ScInP₂ (space group P4/mmm) by DFT (LDA) => formation energy -0.72 eV per atom
iron(II) sulfide (space group Pnma) by PW91 (remark: doubtful: it includes the strain energy of another functional's geometry) => formation energy -0.30 eV per atom; vs experiment: FeS (troilite, P-62c): formation enthalpy -102 kJ/mol (298 K)
ScNaF₄ (space group R3̄m) by SevenNet-0 (machine-learned potential) => formation energy -3.51 eV per atom
orthorhombic thallium iodide by DFT (LDA) => formation energy -0.83 eV per atom; vs experiment: formation enthalpy -124.2 kJ/mol (298 K)
ordered CdTe₀.₅S₀.₅ (space group P4/mmm) by DFT-PBE => formation energy -0.31 eV per atom
sodalite-type Ca₄Al₆O₁₂S (space group I4̄3m) by DFT-PBE => formation energy -3.01 eV per atom
TlNiSb₂ (space group P4̄m2) by DFT-PBEsol => formation energy 0.14 eV per atom
zirconium trichloride (space group P6₃/mcm) by rSCAN (remark: doubtful: it includes the strain energy of another functional's geometry) => formation energy -2.05 eV per atom; vs experiment: ZrCl3 (phase not stated): formation enthalpy -1.85 eV/atom (298 K)